DFT-PBEsol predicts that TaSbO5 (Pmc21) has a θD from the mean sound velocity of 446.7 K. SCAN gives SrAl₂ZrO₆ (P4/mmm) a θD from the mean sound velocity of 808.0 K. DFT-PBE predicts that RbFePBr (Cc) (remark: doubtful) has a θD from the mean sound velocity of 157.4 K. DFT-PBEsol predicts that Al₃BSb₂As₂ (Pmm2) (remark: doubtful) has a θD from the mean sound velocity of 334.4 K. DFT-PBE gives CaMg₂Sb₂ (P3̄m1) (on the lattice of CaMg2Bi2) a θD from the mean sound velocity of 262.1 K. DFT-PBE predicts that ZrNbC2 (P4/mmm) has a θD from the mean sound velocity of 739.4 K. PET-OMAD-S (machine-learned potential) predicts that GeSi₃ (P2/m) has a θD from the mean sound velocity of 469.2 K. DFT-PBEsol gives α-PbO2-type TiO₂ a θD from the mean sound velocity of 692.8 K. As measured, TiO2 (rutile, P42/mnm) has a Debye temperature of 726 K (derived from elastic constants). DFT-PBEsol predicts that Rb₄PtPd (R3̄m) has a θD from the mean sound velocity of 112.7 K. DFT-PBEsol gives LuNbO₄ (P2/c) a θD from the mean sound velocity of 431.4 K. DFT-PBE gives SbPbBiO₆ (P312) a θD from the mean sound velocity of 292.4 K. rVV10 gives TiInP₂ (P4/mmm) a θD from the mean sound velocity of 391.1 K.